First-principles data

Q: What does PET-MAD-S 1.6 (machine-learned potential) give for MgTaAu₆ in P4/mmm (-2.4% biaxial strain parallel to (100))?
A: The strain-induced change in total energy is 5.785 meV atom⁻¹ and the average in-plane normal stress (+ tensile, − compressive) is -2.284 GPa.

Task: estimate the PET-MAD-S 1.6 (machine-learned potential) result for Ta3Ti2W3 in Immm.
Answer: volume 17.0 Å^3/atom